{"compound": "CdTe", "system": "(110) slab, 11.5 Å thin film", "method": "Stillinger-Weber (force field)", "remark": "doubtful: this method may have relaxed the cell to another structure than the given one", "surface energy [J/m2]": 0.55}
{"compound": "Hf₄TiC₅", "space_group": "C2/m, No. 12", "system": "(100) slab, 4.6 Å thin film", "method": "PBEsol", "surface energy [J/m2]": 4.45}
{"compound": "orthorhombic LaScO3", "space_group": "Pnma", "system": "(001) surface, 11.3 Å film", "method": "PBEsol", "surface energy [J/m2]": 1.21}
{"compound": "Ga₃AsSb₂", "space_group": "Imm2, No. 44", "system": "(010) slab, 6.4 Å thin film", "method": "LDA", "remark": "doubtful: it includes the strain energy of another functional's geometry", "surface energy [J/m2]": 0.71}
{"compound": "B1 PbSe", "system": "(110) slab, 13.1 Å thin film", "method": "PET-OMAD-S (machine-learned potential)", "surface energy [J/m2]": 0.37}
{"compound": "CoAuTl2Al2", "space_group": "R-3m", "system": "(11-20) surface, 8.4 Å film", "method": "PBEsol", "remark": "doubtful: it includes the strain energy of another functional's geometry", "surface energy [J/m2]": 1.09}
{"compound": "RuIr", "space_group": "P4/mmm, No. 123", "system": "(110) slab, 7.7 Å thin film", "method": "MACE-MPA-0 (machine-learned potential)", "surface energy [J/m2]": 2.82}
{"compound": "AlBNAs", "space_group": "R3m, No. 160", "system": "(112̄0) slab, 8.1 Å thin film", "method": "PET-OMAD-S (machine-learned potential)", "surface energy [J/m2]": 1.18}
{"compound": "AlAs", "system": "(110) slab, 10.1 Å thin film", "method": "LAK", "remark": "doubtful: it includes the strain energy of another functional's geometry", "surface energy [J/m2]": 0.90}
{"compound": "MnIrSi", "space_group": "Pnma, No. 62", "system": "(010) slab, 7.7 Å thin film", "method": "PBE", "surface energy [J/m2]": 2.15}
{"compound": "KCaCO₃F", "space_group": "P6̄m2, No. 187", "system": "(112̄0) slab, 12.9 Å thin film", "method": "r2SCAN+D3(BJ)-ATM", "surface energy [J/m2]": 0.62}
{"compound": "Ge", "space_group": "P6₃/mmc, No. 194", "system": "(0001) slab, 5.0 Å thin film", "method": "WC", "remark": "doubtful: it includes the strain energy of another functional's geometry", "surface energy [J/m2]": 0.34, "measured": "Ge (Fd-3m): surface energy 1.06 J/m² ({111} implied)"}